Computed values

With r2SCAN, we obtain for a Ga atom (bonded to 4 O; 3.15 Å from the defect) at interstitial H (charge -1; as a hydroxyl; nearest metals Zn at 2.4 Å, Zn at 2.5 Å, In at 2.7 Å, In at 2.8 Å and Ga at 3.2 Å) in amorphous InGaZnO4 quenched at 270 K/ps (remark: such values missed their lab check; a learned potential made the glass; metals trap two of the electrons, and in HSE06 such forms are almost never as stable as charge +1) a ⁷¹Ga C_Q of 15.8 MHz and an EFG asymmetry parameter η of 0.35.